r2SCAN meta-GGA predicts that the Mg5IrPt5Zn (132) surface (#44) (remark: on the second side of (132), nearest to Ir and Mg) has a r2SCAN dissociative adsorption energy of H2O (adjacent fragments) of -2.02 eV. r2SCAN meta-GGA predicts that TlLa4AlTiTa4O20 (#2) has a formation energy of -3.3 eV atom⁻¹.